Simulation summary

Formula, Space group, Case, Method, Remark, Result
GaSb, F-43m, "In on Ga's site at the coherent twin boundary on (111), a rotation twin, charge 0", DFT-r2SCAN, not checked against measurements, "ΔE_seg (site adjacent to the fault plane, nearest position, negative = segregation favored) -0.022 eV; Δγ per 1% of sites (dilute random solution estimate) -0.1 mJ/m²"
hexagonal AlN, P63mc, "Al-site Zr at an IDB* on the (10-10) plane, charge state +1", DFT-r2SCAN, not checked against measurements, "ΔE_seg (site adjacent to the fault plane, nearest position, negative = segregation favored) -0.012 eV; E_seg at the most stable site near the fault, negative for binding -0.019 eV"
Cu, Fm-3m, Pb on Cu's site at the top of the slip by 1/6[11-2] on (111), RPBE on r2SCAN geometries, not checked against measurements, "ΔE_seg (site adjacent to the fault plane, nearest position, negative = segregation favored) -0.162 eV"
Au, Fm-3m, Cd on Au's site at the top of the slip by 1/6[11-2] on (111), RPBE on r2SCAN geometries, not checked against measurements, "ΔE_seg (site adjacent to the fault plane, nearest position, negative = segregation favored) -0.025 eV"
cubic GaAs, F-43m, "N_As at the (111) CTB, rotation twin, q = 0", PBEsol on rescaled r2SCAN geometries (VASP), not checked against measurements, "ΔE_seg (site adjacent to the fault plane, nearest position, negative = segregation favored) 0.004 eV; E_seg at the most stable site near the fault, negative for binding 0.004 eV"
hexagonal Si, P63/mmc, "Ge-on-Si substitutional defect at the (0001)-plane I3 (T2) SF, charge state 0", PBEsol on rescaled r2SCAN geometries (VASP), not checked against measurements, "ΔE_seg (site adjacent to the fault plane, nearest position, negative = segregation favored) -0.006 eV"
cubic Ru, Fm-3m, F interstitial at the (111) intrinsic stacking fault, RPBE on rescaled r2SCAN geometries (VASP), not checked against measurements, "minimum segregation energy over the fault sites (E_seg < 0 when bound) 0.237 eV; E_seg at the most stable site near the fault, negative for binding -0.016 eV"
tetragonal MoSi2, I4/mmm, "Hf replacing Mo at a stacking fault with (110) fault plane, rigid-body shift (1/4)[1-11]", PBEsol on r2SCAN geometries, not checked against measurements, "ΔE_seg (site adjacent to the fault plane, nearest position, negative = segregation favored) -0.182 eV; E_seg at the most stable site near the fault, negative for binding -0.218 eV"